First-principles data

Heusler AlPd2Ti (#225) by HSE06 -> V/N 14.9 A^3/atom
rhombohedral SnNi2PtSc4 (#166) by vdW-DF-cx -> V/N 17.5 A^3/atom